According to r²SCAN, a (0 0 1)-oriented surface of Zr2NiOsSb2 (zirconium nickel osmium antimonide) (P-4m2) (no spin) (remark: may be polar) has a surface energy σ of 1.79 J/m^2.